First-principles data

When an N vacancy near the interface of SiO2 on Si3N4 (model 2) (4.9 Å into the amorphous Si3N4 from interface 2, at a site bonded to 3 Si) is calculated with DFT-r2SCAN (remark: one site in one model; a metastable level in HSE06; the carrier is trapped on other atoms nearby; its rebonding leaves an atom further out short of a bond; the same calculation in HSE06 missed its lab check), the +3/+2 CTL referenced to the VBM of amorphous Si3N4 is 1.01 eV.